Simulation summary

1. LaCu₁₀In in Pmmm, orthorhombic, neutral Cu-site vacancy (site 5 of 5), 24-atom cell: r2SCAN mean outward shift of the defect site's first shell of neighbours -0.028 Å, largest shift of a host atom 0.352 Å
2. ScSbO₄ in P2₁/c, monoclinic, neutral Sb-site vacancy, 24-atom cell: HSE06 mean outward shift of the defect site's first shell of neighbours 0.101 Å, largest shift of a host atom 0.454 Å
3. MnC₆N₆H₈O₂ in C2/m, monoclinic, neutral H-site vacancy (site 3 of 3), 46-atom cell: r²SCAN+rVV10 mean outward shift of the defect site's first shell of neighbours 0.161 Å, largest shift of a host atom 0.371 Å
4. ScTl2BiSe4 in P2/m, neutral Se-on-Sc antisite, 32-atom cell: r2SCAN mean outward shift of the defect site's first shell of neighbours 0.072 Å, largest shift of a host atom 0.395 Å
5. MgHgZn2Te4 in P3m1, neutral Zn-on-Hg antisite, 32-atom cell: r2SCAN mean outward shift of the defect site's first shell of neighbours -0.140 Å, largest shift of a host atom 0.170 Å
6. AgCu4In in F-43m, neutral In vacancy, 24-atom cell: r2SCAN mean outward shift of the defect site's first shell of neighbours -0.030 Å, largest shift of a host atom 0.172 Å
7. Hf3Zr3Ti2N8 in Cm, neutral Zr vacancy (site 2 of 3), 48-atom cell: r2SCAN mean outward shift of the defect site's first shell of neighbours 0.072 Å, largest shift of a host atom 0.140 Å
8. La₂PtSi₂ in C2/m, monoclinic, neutral Pt-site vacancy, 30-atom cell: r2SCAN mean outward shift of the defect site's first shell of neighbours 0.103 Å, largest shift of a host atom 0.141 Å